DFT results

formula, symmetry, case, theory, volume [Å³/atom]
tetragonal ordered Cs1.5Na0.5S, #115, -, DFT (r2SCAN), 40.9
BaSrSn2Se4, P2/m, -, DFT (PBEsol), 29.8
trigonal Ru5Ni2Si2Ge2, #156, -, PET-OMat-S (machine-learned potential), 13.8
La2W2C3, C2/m, -, DFT (PBEsol), 16.0
hexagonal Hf4C2AsSe, #187, -, DFT (r2SCAN), 15.8
tetragonal Ba2AlO4, #139, -, DFT (LDA), 14.0
Pt3AuSn8, R-3, at 1.5 GPa, DFT (PBEsol), 23.1
hexagonal YRu3AlAs, #187, -, DFT (PBEsol), 16.5